{"formula": "a free-standing (-111) film of 3 cation layers cut from monoclinic (P21/c) ZrO2", "case": "with 4 H2O taken up on each face per 44 Å² cell", "xc": "r2SCAN on r2SCAN+rVV10 geometries", "remark": "not checked against measurements", "E_rel w.r.t. monoclinic P21/c bulk and H2O(g) at 0 K [meV per cation]": -189.9}
{"formula": "unsupported (011) nanosheet comprising 8 cationic layers of m-Hf0.5Zr0.5O2 (P21/c)", "case": "interleaved Hf and Zr planes, top and bottom surfaces each with 3 H2O adsorbed per 38 Å² cell", "xc": "LDA on r2SCAN+rVV10 geometries", "remark": "not checked against measurements", "E_rel w.r.t. monoclinic P21/c bulk and H2O(g) at 0 K [meV per cation]": -157.8}
{"formula": "vacuum-separated HfO2 (101) slab containing 5 cation planes and constructed from the tetragonal structure (space group P42/nmc)", "case": "top and bottom surfaces each with 6 H2O added per 45 Å², Miller indices of the 3.6 × 3.6 × 5.2 Å cell", "xc": "one-shot HSE06 on r2SCAN+rVV10 orbitals and geometries", "remark": "not checked against measurements", "E_rel w.r.t. monoclinic P21/c bulk and H2O(g) at 0 K [meV per cation]": -9.7, "ΔE_bulk of the parent phase relative to the m-phase (P21/c) [meV per cation]": 155.5}